Simulation summary

A (11-20)-oriented slab of Pt₂PdTe₆ (thickness ≈ 10 Å, indexed as {10-10} in the underlying hexagonal cell, Se substituted for the outermost Te) was studied in HSE06, where its near-Fermi-level density of states (DOS, window half-width ≈ 0.2 eV) equals 0.300 states/eV per atom.

Within LDA, MgSc3In2 [P4/mmm] is found to have a near-Fermi-level density of states (DOS, window half-width ≈ 0.2 eV) of 0.798 states/eV per atom.

the (10-10) LiZrSe₂ surface [P-3m1] (9.6 Å thick layer) was studied in r²SCAN+SOC, where its near-Fermi-level density of states (DOS, window half-width ≈ 0.2 eV) equals 0.321 states/eV per atom.

the (100) LaNiCuSi₂ surface [I-4m2] (4.1 Å thick layer) was studied in HISS (remark: doubtful), where its near-Fermi-level density of states (DOS, window half-width ≈ 0.2 eV) equals 0.469 states/eV per atom.

the (0001) Y₂Pt₆Si surface [R-3m] (17.3 Å thick layer) was studied in PBEsol, where its near-Fermi-level density of states (DOS, window half-width ≈ 0.2 eV) equals 0.292 states/eV per atom.

the (110) Sc₂FeAg surface [P4/mmm] (6.6 Å thick layer) was studied in r2SCAN (remark: doubtful), where its near-Fermi-level density of states (DOS, window half-width ≈ 0.2 eV) equals 0.968 states/eV per atom.

the (100) Ru₃Ir surface [Pmmn] (6.4 Å thick layer) was studied in r2SCAN (remark: doubtful), where its near-Fermi-level density of states (DOS, window half-width ≈ 0.2 eV) equals 1.268 states/eV per atom.

Within r2SCAN, the (10-11) CoCu surface [R-3m] (8.5 Å thick layer) is found to have a near-Fermi-level density of states (DOS, window half-width ≈ 0.2 eV) of 0.599 states/eV per atom, a spin polarisation in the vicinity of the Fermi level of -50.18 % and a largest single-site spin moment (m_max) of 1.976 μ_B.